Compound & Symmetry & Case & Method & γ$_{surf}$ [J/m^2] \\
\hline
(10-14)-oriented Cs$_2$Nd$_2$SSe$_3$ surface & R-3m, no. 166 & - & r²SCAN+rVV10 & 0.80 \\
(331)-oriented BeLiPt$_2$ surface & Fm-3m, no. 225 & - & DFT-r2SCAN & 1.92 \\
(40-41)-oriented N$_{24}$Ta$_7$Ti$_9$ surface & R-3, no. 148 & - & DFT-r2SCAN & 1.23 \\
BaCa7Mn15BeP16 & Cm & (010) surface & DFT-r2SCAN & 0.95 \\